Simulation summary

Task: estimate the r2SCAN meta-GGA result for tetragonal Ag4SbSe5 (space group #87).
Answer: field gradient Vzz (Ag) 1.64 ×10²¹ V/m², field gradient's asymmetry (Ag) 0.15, field gradient Vzz (Sb) 4.94 ×10²¹ V/m², field gradient's asymmetry (Sb) 0.00, quadrupole coupling size (Sb) 64.8 MHz and highest NQR line (Sb) 19.5 MHz